Simulation summary

Formula; Space group; Functional; Enthalpy of mixing ΔH_mix from the R3 end members CoNi3GeSi3 and CoRu3GeSi3 [meV atom⁻¹]
RuNi5Co2Ge2Si6; P1; MACE-MPA-0 (machine-learned potential); -2.421